Q: What does r2SCAN meta-GGA give for one impact of a neutral 50 eV Ar atom on reconstructed β-Si3N4(0001) surface, free of adsorbates (incident along the surface normal, impact point 0.1 Å from the centre of the widest gap among the topmost atoms, path 0.24 Å from N at 1.7 Å below the top and 1.54 Å from Si at 1.9 Å below the top, substrate at 0 K, snapshot at maximum force on the projectile) (remark: not checked against measurements; one trajectory, not a mean)?
A: The potential energy (relative to the slab at rest and the projectile far away) is 12.54 eV.